DFT results

La4Y26HgN30 [No. 139] was studied in r2SCAN meta-GGA, where its ρ equals 6.12 g/cc, its decomposition energy ΔE_d (compound minus competing phases) equals 24 meV/atom, its E_coh equals 6.22 eV per atom and its N(E_F) equals 0.05 per eV per atom.